compound  case  method  remark  result
hydroxylated α-Al2O3(0001), with 15.3 bridging OH per nm²  N atom (in C9H17N2Zr; bonded to 2 C and Zr; one of 2 alike) of the adsorbed product of the step O-H* + ZrCp(NMe2)3 → O-Zr(C5H5)(NMe2)2* + HNMe2, coverage 0.73 per nm²  r2SCAN ΔSCF on r2SCAN+rVV10 geometries  its lab check passed, but had no case like this; the product may have lower forms  N 1s core-electron binding energy (CEBE) from the adsorbate-free substrate's vacuum level on a scale anchored to one measured line 401.20 eV
TiN(111), with a full layer of O in the places of the next N, and H on one O in three  N atom (bonded to 2 H and 2 C) of intact adsorbed HNMe2, coverage 1.08 per nm²  RPBE ΔSCF on r2SCAN+rVV10 geometries  its lab check passed, but had no case like this; an idealized termination; at best metastable, as a reacted form is lower; the hole is probably overscreened in this small cell  binding energy Eb of the nitrogen 1s level with respect to the Fermi energy after calibration to one experimental line 401.64 eV; N 1s binding energy shift relative to the substrate peak 4.42 eV
(0001) face of beta-Si₃N₄ bearing 6.0 NH₂ and 6.0 NH species per square nanometre  surface N atom (bonded to 2 Si, and to Si of the adsorbate; 1.4 Å below the adsorbate-free surface's top heavy atom) beside the adsorbed product of the step N-H* + N-SiHCl2* → (N)2SiHCl* + HCl (earlier: SiHCl3 binds at N-H and loses Cl as HCl), surface concentration Γ = 0.67 nm⁻²  HSE06 ΔSCF on r2SCAN+rVV10 geometries  its lab check passed, but had no case like this; the product may have lower forms  N 1s core-electron binding energy (CEBE) from the adsorbate-free substrate's vacuum level on a scale anchored to one measured line 401.04 eV; N 1s binding energy shift relative to the substrate peak 0.61 eV
Ru(0001) with 1 ML of H in fcc sites  N atom (bonded to 2 C) of intact adsorbed 1,2,4-triazole, surface concentration Γ = 0.99 nm⁻²  r2SCAN ΔSCF on r2SCAN+rVV10 geometries  its lab check passed, but had no case like this; a charge-transfer final state, so the main line may lie higher  binding energy Eb of the nitrogen 1s level with respect to the Fermi energy after calibration to one experimental line 399.08 eV
Ir(111), with a quarter layer of O in fcc hollows (2×2)  N atom (bonded to 2 C and Si; one of 2 alike) of intact adsorbed SiMe2(NMe2)2, coverage 0.98 per nm²  RPBE ΔSCF on r2SCAN+rVV10 geometries  its lab check passed, but had no case like this  binding energy Eb of the nitrogen 1s level with respect to the Fermi energy after calibration to one experimental line 398.28 eV
clean (10-10) surface of GaN  N atom (in C4H12NSi; bonded to 2 C and Si, and to Ga of the surface) of reacted SiMe3(NMe2) (split into C4H12NSi (on Ga and N) and CH3 (on Ga)), surface concentration Γ = 1.01 nm⁻²  r2SCAN ΔSCF on r2SCAN+rVV10 geometries  its lab check passed, but had no case like this; other products may be lower  N 1s core-electron binding energy (CEBE) from the adsorbate-free substrate's vacuum level on a scale anchored to one measured line 404.84 eV; N 1s binding energy shift relative to the substrate peak 3.05 eV; N 1s CLS in the initial-state approximation, relative to the substrate peak 1.99 eV; final-state component of the N 1s CLS (referenced to the substrate line) 1.06 eV
dehydrated amorphous SiO₂ with strained, exposed Si sites and 1.4 free OH/nm²  N atom (bonded to 2 C and Si) of intact adsorbed SiMe2(NMe2)2, surface concentration Γ = 0.69 nm⁻²  PBEsol ΔSCF on r2SCAN+rVV10 geometries  its lab check passed, but had no case like this; one small patch, and a learned potential made the glass; the surface is metastable, as it has a lower form  N 1s core-electron binding energy (CEBE) from the adsorbate-free substrate's vacuum level on a scale anchored to one measured line 405.12 eV
(-111)-oriented monoclinic HfO₂ after surface hydroxylation (2.3 × 10¹⁴ terminal and 2.3 × 10¹⁴ bridging OH groups/cm²)  N atom (bonded to 2 C and Hf) of intact adsorbed Hf(NEtMe)4, surface concentration Γ = 0.76 nm⁻²  r2SCAN ΔSCF on r2SCAN+rVV10 geometries  its lab check passed, but had no case like this  N 1s core-electron binding energy (CEBE) from the adsorbate-free substrate's vacuum level on a scale anchored to one measured line 402.32 eV
clean W(110)  N atom (bonded to 4 W of the surface) of adsorbed atomic N, surface concentration Γ = 0.88 nm⁻²  PBEsol ΔSCF on r2SCAN+rVV10 geometries  its lab check passed, but had no case like this  binding energy Eb of the nitrogen 1s level with respect to the Fermi energy after calibration to one experimental line 396.99 eV
clean (10-10) surface of AlN  N atom (in C6H18HfN3; bonded to 2 C and Hf, and to Al of the surface; one of 2 alike) of the adsorbed product of the step Hf(NMe2)4 → Hf(NMe2)3* + NMe2*, surface concentration Γ = 1.08 nm⁻²  r2SCAN ΔSCF on r2SCAN+rVV10 geometries  its lab check passed, but had no case like this; the product may have lower forms  N 1s core-electron binding energy (CEBE) from the adsorbate-free substrate's vacuum level on a scale anchored to one measured line 403.64 eV; N 1s binding energy shift relative to the substrate peak 2.53 eV; N 1s CLS in the initial-state approximation, relative to the substrate peak 2.08 eV; final-state component of the N 1s CLS (referenced to the substrate line) 0.45 eV
clean (110) surface of RuAl  N atom (bonded to 2 C and Zr; N-C 1.45 Å, N-Zr 2.12 Å) of intact adsorbed Zr(NMe2)4, surface concentration Γ = 1.00 nm⁻²  PBEsol ΔSCF on r2SCAN+rVV10 geometries  its lab check passed, but had no case like this; the hole is probably overscreened in this small cell; a charge-transfer final state, so the main line may lie higher  binding energy Eb of the nitrogen 1s level with respect to the Fermi energy after calibration to one experimental line 397.88 eV
gaseous N,N'-diisopropylformamidine (HiPr-fmd)  N atom (bonded to H and 2 C), free gas-phase molecule  RPBE ΔSCF on r2SCAN+rVV10 geometries  -  vacuum-referenced N 1s core-level binding energy calibrated against one experimental peak 404.90 eV; XPS chemical shift of N 1s vs. N bonded to 3 H in NH₃(g) -0.62 eV
bare GaAs(110)  N atom (in C2H6N; bonded to 2 C, and to Ga of the surface) of the adsorbed product of the step SiMe3(NMe2) → SiMe3* + NMe2*, coverage 0.74 per nm²  PBEsol ΔSCF on r2SCAN+rVV10 geometries  its lab check passed, but had no case like this; the product may have lower forms  N 1s core-electron binding energy (CEBE) from the adsorbate-free substrate's vacuum level on a scale anchored to one measured line 402.26 eV
pristine am-InGaZnO₄ surface  N atom (bonded to 2 H and N, and to Zn of the surface; donating an H bond to O; one of 2 alike) of intact adsorbed N2H4, surface concentration Γ = 0.86 nm⁻²  r2SCAN ΔSCF on r2SCAN+rVV10 geometries  its lab check passed, but had no case like this; one small patch, and a learned potential made the glass  N 1s core-electron binding energy (CEBE) from the adsorbate-free substrate's vacuum level on a scale anchored to one measured line 407.56 eV
clean Cu(111)  N atom (bonded to H and 2 C, and to Cu of the surface) of intact adsorbed HNMe2, surface concentration Γ = 1.14 nm⁻²  PBEsol ΔSCF on r2SCAN+rVV10 geometries  its lab check passed, but had no case like this  binding energy Eb of the nitrogen 1s level with respect to the Fermi energy after calibration to one experimental line 399.88 eV
bare Si(100) in the p(2×2) buckled-dimer reconstruction  N atom (bonded to 3 H, and to Si of the surface) of intact adsorbed NH3, surface concentration Γ = 0.85 nm⁻²  PBEsol ΔSCF on r2SCAN+rVV10 geometries  -  N 1s core-electron binding energy (CEBE) from the adsorbate-free substrate's vacuum level on a scale anchored to one measured line 406.69 eV